r2SCAN meta-GGA gives Rb2HOBr (P21/m) a minimum optical phonon frequency ω_min at the Γ point (imaginary modes negative) of 37.01 cm⁻¹, a mean electronic dielectric constant ε_∞ of 2.413 and an isotropically averaged refractive index n(λ → ∞) of 1.553.

PET-OMat-S (machine-learned potential) gives Cr2SrC2 (I4/mmm, no. 139) (-0.5% biaxial strain in the (001) plane) a minimum optical phonon frequency ω_min at the Γ point (imaginary modes negative) of 55.20 cm⁻¹.

BEEF-vdW predicts that InPCl6 (P312, no. 149) has a minimum optical phonon frequency ω_min at the Γ point (imaginary modes negative) of -88.74 cm⁻¹.

DFT (PBEsol) gives NaRbTeCl6 (P312, no. 149) a minimum optical phonon frequency ω_min at the Γ point (imaginary modes negative) of 17.51 cm⁻¹, a mean electronic dielectric constant ε_∞ of 2.901, an isotropically averaged refractive index n(λ → ∞) of 1.703 and a refractive index difference n_e − n_o of -0.065.

r2SCAN meta-GGA predicts that BaCaBi2O4I2 (Amm2) (+3% biaxial strain in the (001) plane, other dimensions held) has a minimum optical phonon frequency ω_min at the Γ point (imaginary modes negative) of 36.08 cm⁻¹, a mean electronic dielectric constant ε_∞ of 4.429 and an isotropically averaged refractive index n(λ → ∞) of 2.105.

EAM (force field) gives 2H-gold (+0.5% uniaxial strain along [11-20]) a minimum optical phonon frequency ω_min at the Γ point (imaginary modes negative) of 51.25 cm⁻¹.

r2SCAN meta-GGA predicts that Ga4GeBi2Se (I-42m, no. 121) has a minimum optical phonon frequency ω_min at the Γ point (imaginary modes negative) of 46.86 cm⁻¹.

SevenNet-0 (machine-learned potential) gives Ga4PN2Sb (Pm, no. 6) (remark: doubtful: it relaxed to a cell whose proportions differ from the given one's by over 8%) a minimum optical phonon frequency ω_min at the Γ point (imaginary modes negative) of 43.24 cm⁻¹.

PET-OMat-S+D3(BJ) (machine-learned potential) predicts that AlSiS3 (P-31m, no. 162) (on the lattice of InSiS3) has a minimum optical phonon frequency ω_min at the Γ point (imaginary modes negative) of 126.9 cm⁻¹.

HSE06 hybrid DFT predicts that InPd7 (I4/mmm, no. 139) has a minimum optical phonon frequency ω_min at the Γ point (imaginary modes negative) of 91.48 cm⁻¹.

DFT (PBEsol) predicts that LaRh2Zn3 (P6/mmm) (+2% uniaxial strain along [1-100], other dimensions held) has a minimum optical phonon frequency ω_min at the Γ point (imaginary modes negative) of 84.91 cm⁻¹.

optPBE-vdW gives Cd2BaO3 (P-3m1, no. 164) a minimum optical phonon frequency ω_min at the Γ point (imaginary modes negative) of 63.93 cm⁻¹.